Computed values

formula & space group & case & functional & remark & result \\
\hline
Dy$_2$FeN$_3$ & Immm, No. 71 & interstitial silver & DFT (r2SCAN) & may include the filling of a band & binding energy of one added Ag atom -6.10 eV \\
Cd$_2$TeSe & P$\bar{4}$m2, No. 115 & interstitial silver & r2SCAN+rVV10 & - & binding energy of one added Ag atom -1.69 eV; volume that one added Ag atom takes up 15.2 Å³; change of the cell's net moment with one Ag atom added 0.00 μB \\